crystal & case & theory & remark & transition level above valence band of monoclinic HfO2 (0/-2) [eV] \\
\hline
C on Hf's site near the interface of monoclinic HfO2(001) on amorphous SiO2 & 0.4 Å into the monoclinic HfO2 from interface 2, at a site bonded to 7 O & TASK & one site in one model; includes a wider rearrangement of the stack; its depth differs with its charge; the same calculation in HSE06 missed its lab check & 3.82 \\